{"formula": "La₃AuN", "sg": "Ima2", "xc": "r2SCAN+rVV10", "resistivity times mean free path along worst axis [×10⁻¹⁶ Ω m²]": 22.2}